First-principles data

With HSE, we obtain for a (1 0 0) slab of CaGeO₃ perovskite in Pnma, no. 62 (5.3 Å film) a surface energy γ of 0.9 J/m².
With SevenNet-0 (machine-learned potential), we obtain for a (1 0 1) slab of CuAl₅ in P4/mmm, no. 123 (5.4 Å film) a surface energy γ of 0.8 J/m².
Calculations on a (1 1 0) slab of Sr₂Ca₂Mg in I4/mmm, no. 139 (11.7 Å film) with HSE (remark: doubtful: it includes the strain energy of another functional's geometry) yield a surface energy γ of 0.4 J/m².
Calculations on a (1 1 0) slab of CaSn₂S₅ in P1̄, no. 2 (7.7 Å film) with OFR2 (remark: doubtful: it includes the strain energy of another functional's geometry) yield a surface energy γ of 0.3 J/m².